{"formula": "cubic diamond (C)", "case": "Sb(C) defect, charge +1", "xc": "DFT-HSE06", "remark": "from a small supercell, whose images affect the defect strongly", "Sb–C distance to the 4 nearest C neighbors [Å]": 1.86, "harmonic antimony–carbon stretch constant for the 4 closest carbon atoms [eV/Å²]": 38.6}
{"formula": "β-SiC", "case": "Sb(Si) defect, charge +1", "xc": "DFT-HSE06", "remark": "from a small supercell, whose images affect the defect strongly", "Sb–C distance to the 4 nearest C neighbors [Å]": 2.05, "harmonic antimony–carbon stretch constant for the 4 closest carbon atoms [eV/Å²]": 14.7}